Calculated properties

| formula | case | functional | remark | result |
|---|---|---|---|---|
| H-terminated Si(001)-(2×1) except at the reaction site | reaction Ge2H6(g) → Ge2H5* + H* (dissociative adsorption; Ge2H5 goes to the Ge atom and H to the Si atom) at the two atoms of one dimer (bare Si and bare Ge), surface cell area 2.36 nm² | transition-state theory on r2SCAN+rVV10 | this method missed its lab check on barriers | base-10 logarithm of the per-site rate (s⁻¹, per free site) of barrier crossing from the gas at 1 Torr and 400 °C 2.9; base-10 logarithm of the per-site rate (s⁻¹, per free site) of barrier crossing from the gas at 1 Torr and 600 °C 2.6; base-10 logarithm of the per-site rate (s⁻¹, per free site) of barrier crossing from the gas at 1 Torr and 800 °C 2.5; base-10 logarithm of the per-site rate (s⁻¹, per free site) of barrier crossing from the gas at 1 Torr and 1000 °C 2.4; base-10 logarithm of the rate constant (s⁻¹) at 400 °C, with the adsorbed state as the initial state 10.3; base-10 logarithm of the rate constant (s⁻¹) at 600 °C, with the adsorbed state as the initial state 10.8 |
| clean Si(001)-(2×1) with a single substitutional C in the top layer, at the nearest equivalent site not directly bonded to the reaction site | reaction PH3(g) → PH2* + H* (dissociative adsorption) at the two atoms of one dimer (bare Si and bare Si), surface cell area 2.36 nm² | transition-state theory on r2SCAN+rVV10 | this method missed its lab check on barriers | base-10 logarithm of the per-site rate (s⁻¹, per free site) of barrier crossing from the gas at 1 Torr and 1000 °C 4.6; base-10 logarithm of the rate constant (s⁻¹) at 400 °C, with the adsorbed state as the initial state 8.0; base-10 logarithm of the rate constant (s⁻¹) at 600 °C, with the adsorbed state as the initial state 9.0; base-10 logarithm of the rate constant (s⁻¹) at 800 °C, with the adsorbed state as the initial state 9.7; base-10 logarithm of the rate constant (s⁻¹) at 1000 °C, with the adsorbed state as the initial state 10.1 |